Computed values

SevenNet-0 (machine-learned potential) gives Ag3AuIn5Sn3 (#8) (remark: without LO-TO splitting) a highest zone-center phonon of 132 cm-1.
vdW-DF-cx gives ZnMn2CrO6 (R3) a density of states within about 0.2 eV of the Fermi level of 0.275 states/eV per atom, a spin polarisation near the Fermi level of 88.38 % and a largest spin moment on one atom of 3.047 μB.
MACE-MPA-0 (machine-learned potential) gives La4CuPdSn8 (#8) a volume of 27.2 Å³/atom.
r²SCAN predicts that Mg3YTe4 (#65) (+1% (001) biaxial strain) has a lattice constant a of 8.746 Å, a lattice constant b of 12.26 Å, a lattice constant c of 4.172 Å, a density of 4.991 g/cm³, a mean distance to the nearest neighbour of 3.005 Å and a shortest distance from Te to its first shell of neighbours of 2.958 Å.
PBEsol gives orthorhombic SrSnO3 (#62) (sheared by +5.4% between the [001] and [010] axes) an electron effective mass of 0.40 m_e.
HSE06 gives C15 NpRu2 (remark: doubtful) a magnetic moment of 0.76 μB/atom.
SevenNet-l3i5 (machine-learned potential) gives EuAgTeF (P4/nmm) a formation energy of -1.91 eV/atom.
PBEsol gives MnFe3Al2 (Cmmm) (at 8 GPa) a density of states within about 0.2 eV of the Fermi level of 1.005 states/eV per atom, a spin polarisation near the Fermi level of 40.25 % and a largest spin moment on one atom of 1.520 μB.
HSE06 predicts that YLu2TaO7 (#63) (+1.5% (001) biaxial strain) has a lattice constant a of 7.464 Å, a lattice constant b of 10.53 Å, a lattice constant c of 7.342 Å, a density of 8.422 g/cm³, a mean distance to the nearest neighbour of 2.087 Å and a shortest distance from Y to its first shell of neighbours of 2.296 Å.
TASK predicts that RbCrTe2O8 (#147) has a largest spin moment on one atom of 3.001 μB.
PET-OMAD-S (machine-learned potential) predicts that Ba2BiCl (R-3m) has a volume of 39.4 Å³/atom.
LDA predicts that HfZrPtS6 (#8) has a calculated smallest direct gap of 1.054 eV.